Calculated properties

## hexagonal GaN, defect pair of Ge at the Ga position and a Ga-site vacancy, charge 0, spin 1, about C1 symmetry, nucleus: Ga with 4 N at 1.92 to 1.97 Å, 4.76 Å from the atom with the most spin
r2SCAN on HSE06 geometries results
quadrupole coupling eQVzz/h of ⁶⁹Ga: -13.5 MHz
net spin on the atom (in its Voronoi cell): -0.006 electrons